Computed values

r2SCAN+rVV10 run on ZnCeLiAs2 (P3m1, No. 156) finished: volume = 21 Å³ per atom